{"compound": "otherwise Cl-covered Si(001)-2×1", "system": "reaction SiH2Cl2(g) → SiHCl2* + H* (dissociative adsorption) at the two atoms of one dimer (bare Si and bare Si), 2.36 nm² cell", "method": "transition-state theory on HSE06-D3(BJ)//r2SCAN+rVV10", "remark": "r2SCAN+rVV10 missed its lab check on barriers", "log10[k(800 °C)/s⁻¹], starting from the adsorbed state": 10.6, "log10[k(1000 °C)/s⁻¹], starting from the adsorbed state": 10.8}